Calculated properties

| Compound | Space group | System | Theory | Remark | Substitution energy [eV] |
|---|---|---|---|---|---|
| PdNb<sub>2</sub> | P4/nmm | Hf replacing Nb (HfNb) (next to 13 Nb and 1 Pd), 1 out of 16 | hybrid DFT (HSE06) | - | 0.55 |
| mitrofanovite Pt<sub>3</sub>Te<sub>4</sub> | - | Re replacing Pt (RePt) (next to 3 Pt and 3 Te), 1 out of 12 | DFT (r2SCAN) | - | 2.41 |
| GdVO4 | I41/amd | Ba substituting for Gd, 1 in 6 | DFT-PBEsol | - | 4.98 |
| Zr2TiCN2 | P3m1 | Ta substituting for Zr (next to 3 C and 3 N), 1 in 8 | r2SCAN+rVV10 | doubtful: it includes the strain energy of another functional's geometry | 1.14 |
| CsCl-type ruthenium aluminide | - | Au replacing Al (AuAl), 1 out of 16 | hybrid DFT (HSE06) | - | 3.14 |
| manganese aluminum | Pm-3m | Zn replacing Mn (ZnMn), 1 out of 16 | PET-OMat-S (machine-learned potential) | - | 0.89 |
| Zr<sub>5</sub>Si<sub>3</sub> | P-31m | Sb replacing Si (SbSi), 1 out of 18 | AM05 | doubtful: it includes the strain energy of another functional's geometry | 0.46 |
| AuTi<sub>3</sub>N | Cmcm | P replacing N (PN), 1 out of 6 | SevenNet-l3i5 (machine-learned potential) | - | 2.06 |